Simulation summary

When a Ga atom (bonded to 4 O at 1.80 to 1.90 Å) in amorphous In-Ga oxide (In:Ga = 1:5) (defect-free, quenched sample 7) is calculated with r2SCAN with semicore states (remark: such values missed their lab check; a learned potential made the glass), the quadrupole interaction constant C_Q of the ⁷¹Ga nucleus is -20.4 MHz. We ran LAK on r2SCAN geometries on a Ga atom (bonded to 4 O; 3.89 Å from the defect) at an O vacancy holding one H (charge +1; as H on metal; the missing O was bonded to 3 Ga; nearest metals Ga at 1.7 Å, Ga at 2.7 Å, Ga at 2.8 Å, Ga at 3.1 Å and Ga at 3.4 Å) in amorphous Ga-Zn oxide (Ga:Zn = 5:1) (remark: such values missed their lab check; a learned potential made the glass) and found that its quadrupole interaction constant C_Q of the ⁷¹Ga nucleus is -17.6 MHz. When a Ga atom (neighbours O at 1.80, 1.83 and 1.91 Å; H at 1.68 Å; nearest metal Ga at 2.71 Å; 1.68 Å from the defect) at an O vacancy holding one H (charge +1; as H on metal; the missing O was bonded to 3 Ga; nearest metals Ga at 1.6 Å, Ga at 2.2 Å, Ga at 2.7 Å, Zn at 3.2 Å and Ga at 3.5 Å) in gallium zinc oxide (amorphous, 2 Ga per 1 Zn) is calculated with HSE06 on r2SCAN geometries (remark: such values missed their lab check; a learned potential made the glass; the sign means little, as η is near 1), the quadrupole interaction constant C_Q of the ⁷¹Ga nucleus is -18.6 MHz and the EFG asymmetry parameter η is 0.95. We ran DFT (r2SCAN) on a Ga atom (bonded to 5 O; to 4 O without the defect; 2.38 Å from the defect) at interstitial H (charge -1; as a hydroxyl; nearest metals Ga at 2.4 Å, Ga at 2.6 Å, Ga at 2.6 Å, Ga at 2.7 Å and Ga at 2.8 Å) in amorphous Ga2O3 (remark: such values missed their lab check; a learned potential made the glass; metals trap two of the electrons; includes a lasting rearrangement of the glass) and found that its quadrupole interaction constant C_Q of the ⁷¹Ga nucleus is 19.1 MHz and its EFG asymmetry parameter η is 0.47. When a Ga atom (bonded to 5 O at 1.89 to 2.07 Å) in In-Ga-Zn oxide (amorphous, 2:3:1 metal atomic ratio) (defect-free, quenched sample 7) is calculated with r2SCAN with semicore states (remark: such values missed their lab check; a learned potential made the glass), the quadrupole interaction constant C_Q of the ⁷¹Ga nucleus is -22.4 MHz.